First-principles data

Task: estimate the DFT (PBEsol) result for CaMnAsH (space group P4/nmm, No. 129).
Answer: E_form -0.65 eV/atom

Q: What does WC give for the strontium cobalt palladium oxide SrCoPdO6 (space group P-31m, No. 162)?
A: The maximum site-projected spin moment is 1.165 μ_B.

Task: estimate the r2SCAN meta-GGA result for intermetallic Ti2RhAl5 (space group C2/m, No. 12).
Answer: atomic volume 15.4 A^3/atom

Task: estimate the rVV10 result for 1T-silicon ditelluride (-1.2% uniaxial deformation along [1-100]).
Answer: atomic volume 28.6 A^3/atom

Q: What does SevenNet-l3i5+D3(BJ) (machine-learned potential) give for C8H20AsLiO4 (space group C2/c, No. 15) (at 12 gigapascals)?
A: The atomic volume is 5.8 A^3/atom.

Q: What does DFT (PBEsol) give for the hafnium chromium aluminum carbide HfCr3Al2C2 (space group P3m1, No. 156) (remark: without LO-TO splitting)?
A: The highest Γ-point phonon frequency is 691 1/cm.

Q: What does r2SCAN meta-GGA give for ordered Mg0.6Zn0.3Hg0.1S0.2Te0.8 (space group Cm, No. 8) (biaxial ε∥ = +1%, (100) plane)?
A: The strain energy is 1.444 meV atom⁻¹ and the direction-averaged in-plane stress σip (positive for tension) is 0.753 GPa.

Q: What does r²SCAN+D3(BJ) give for C4O6 (space group P21/c, No. 14) (remark: doubtful)?
A: The orientationally averaged effective hole mass (harmonic average) is 5.020 m_e.

Task: estimate the rev-vdW-DF2 result for the tin telluride Sn2Te3 (space group R-3m, No. 166) (biaxial ε∥ = +1.2%, (0001) plane) (remark: doubtful).
Answer: strain energy 0.972 meV atom⁻¹

Q: What does DFT (PBEsol) give for the chromium hafnium tantalum carbide Cr3Hf2Ta3C8 (space group P2/m, No. 10) (+4.5% uniaxial deformation along [001])?
A: The maximum distance from Ta to its first-shell neighbors is 2.238 angstrom and the mean strain normal to the load axis is -1.030 %.

Q: What does PET-MAD-S 1.6 (machine-learned potential) give for Co4Ru5 (space group I4/mmm) (-1% uniaxial strain along [110])?
A: The strain energy is 1.129 meV atom⁻¹ and the σ (uniaxial, tension positive) is -2.962 GPa.

Task: estimate the DFT (PBEsol) result for the silver tin bismuth antimonide Ag12Sn2BiSb (space group I4/mmm, No. 139).
Answer: N(E) within ~0.4 eV of EF 0.278 states/eV per atom

Q: What does DFT (PBEsol) give for intermetallic La2CoRu2Ni (space group C2/m, No. 12) (lattice fixed to that of La2IrRu2Ni)?
A: The N(E) within ~0.2 eV of EF is 0.916 states/eV per atom, the spin polarization near EF is -17.14 % and the maximum site-projected spin moment is 0.824 μ_B.

Task: estimate the HSE06+BSE result for thortveitite-type zinc pyrovanadate (+1.8% shear deformation between [010] and [100]).
Answer: lowest direct exciton binding energy 1.105 eV, lowest dipole-allowed exciton energy 2.928 eV and n at 589 nm including e–h interaction 2.231

Q: What does HSE06 hybrid DFT give for Mg5Zn (space group Pmma)?
A: The atomic volume is 21.5 A^3/atom.

Q: What does r2SCAN meta-GGA give for the barium silver indium oxide Ba2AgIn2O6 (space group C2/m, No. 12)?
A: The D_calc is 5.333 g/cm3, the average nearest-neighbour interatomic distance is 2.171 angstrom, the unit cell dimension a is 12.30 angstrom, the b lattice parameter is 6.015 angstrom, the c lattice constant is 6.196 angstrom and the lattice angle β of the conventional cell is 105.9 deg.

Task: estimate the PET-MAD-S 1.6 (machine-learned potential) result for the magnesium zirconium oxide MgZr3O (space group Cmcm, No. 63).
Answer: atomic volume 18.5 A^3/atom

Task: estimate the LAK result for Sn2SeO5 (space group P-421c, No. 114).
Answer: calculated bandgap energy 3.26 eV

Task: estimate the DFT (PBEsol) result for Hf2CSb (space group P63/mmc, No. 194) (remark: without LO-TO splitting).
Answer: highest Γ-point phonon frequency 581 1/cm

Task: estimate the optB88-vdW result for intermetallic Ni2GaSnAl (space group Cm, No. 8).
Answer: calculated bandgap energy 0.00 eV

Q: What does HSE06 hybrid DFT give for BaO6Br2 (space group C2/c) (remark: doubtful)?
A: The orientationally averaged effective hole mass (harmonic average) is 3.771 m_e.

Q: What does MACE-MPA-0 (machine-learned potential) give for intermetallic NbW3Mo (space group Fmm2, No. 42) (+3% uniaxial deformation along [010])?
A: The strain energy is 13.86 meV atom⁻¹ and the σ (uniaxial, tension positive) is 8.975 GPa.

Task: estimate the SOGGA11 result for Na2CuPS4 (space group I-42m, No. 121).
Answer: median optical transition energy 5.874 eV

Task: estimate the PBEsol+DMFT result for the molybdenum arsenide Mo2As3 (space group C2/m, No. 12) (+1% uniaxial deformation along [001]).
Answer: maximum long-time d-shell magnetic moment in the paramagnetic phase 0.099 μ_B, maximum instantaneous local moment of a d shell 1.757 μ_B and mass enhancement m*/m 1.101